monoclinic HfO<sub>2</sub> (No. 14), N at the O position neighboring N at the O position (N<sub>O</sub>–N<sub>O</sub>) / r2SCAN / (4+/3+) charge transition level above the VBM: 0.65 eV / (3+/2+) charge transition level above the VBM: 1.36 eV / (2+/1+) charge transition level above the VBM: 1.79 eV / (1+/2-) charge transition level above the VBM: 1.82 eV
ZnIn<sub>2</sub>TeSe<sub>3</sub> (No. 1), missing In atom (v<sub>In</sub>), site 1a at 0.49 0.52 0.0 / HSE06 / (2-/3-) charge transition level above the VBM: 1.55 eV / (2-/3-) charge transition level below the CBM: 0.11 eV
Bi<sub>2</sub>TeO<sub>6</sub> (No. 14), native Te interstitial (Te<sub>i</sub>) / r²SCAN with HSE06 band edges (remark: further charges may be stable) / (4+/2+) charge transition level above the VBM: 2.14 eV / (4+/2+) charge transition level below the CBM: 2.78 eV / (2+/1+) charge transition level above the VBM: 2.67 eV / (2+/1+) charge transition level below the CBM: 2.25 eV / (1+/0) charge transition level above the VBM: 2.89 eV / (1+/0) charge transition level below the CBM: 2.03 eV
Ag<sub>2</sub>InGaTe<sub>4</sub> (No. 82), F at the Te position (F<sub>Te</sub>) / HSE06 / (1+/1-) charge transition level above the VBM: 0.71 eV / (1+/1-) charge transition level below the CBM: 0.43 eV